| Formula | Method | Remark | Result |
|---|---|---|---|
| the reaction CH2CHCCH* → CHCHCCH* + H* on Ru(10-11) | harmonic transition-state theory on RPBE//rev-vdW-DF2 | - | log10 of the forward rate constant in s⁻¹ at 200 °C 10.5; log10 of the forward rate constant in s⁻¹ at 300 °C 11.0; log10 of the forward rate constant in s⁻¹ at 400 °C 11.3; log10 of the backward rate constant in site⁻¹ s⁻¹ at 300 °C and unit coverages 7.2; log10 of the reaction probability per gas-surface collision at 300 °C 0.0 |
| *SiF₄ → *SiF₃ + *F over Mo(321) | harmonic transition-state theory on rev-vdW-DF2 | this method missed its lab check on barriers; the saddle is mainly another motion than the bond's breaking | log10 of the forward rate constant in s⁻¹ at 200 °C 10.8; log10 of the forward rate constant in s⁻¹ at 300 °C 11.0; log10 of the forward rate constant in s⁻¹ at 400 °C 11.1; log10 of the backward rate constant in site⁻¹ s⁻¹ at 300 °C and unit coverages -4.1; log10 of the reaction probability per gas-surface collision at 300 °C -1.7 |
| *CH₂CH(CH)O → *CHCH(CH)O + *H over Ir(211) | harmonic transition-state theory on rev-vdW-DF2 | this method missed its lab check on barriers | log10 of the forward rate constant in s⁻¹ at 200 °C 9.5; log10 of the forward rate constant in s⁻¹ at 300 °C 10.2; log10 of the forward rate constant in s⁻¹ at 400 °C 10.7; log10 of the backward rate constant in site⁻¹ s⁻¹ at 300 °C and unit coverages 5.3 |
| *CH₂CHCO → *CH₂CCO + *H over Rh(111) | harmonic transition-state theory on optB88-vdW//rev-vdW-DF2 | the same calculation in rev-vdW-DF2 missed its lab check on barriers | log10 of the forward rate constant in s⁻¹ at 200 °C 5.7; log10 of the forward rate constant in s⁻¹ at 300 °C 7.2; log10 of the forward rate constant in s⁻¹ at 400 °C 8.3; log10 of the backward rate constant in site⁻¹ s⁻¹ at 300 °C and unit coverages 7.5 |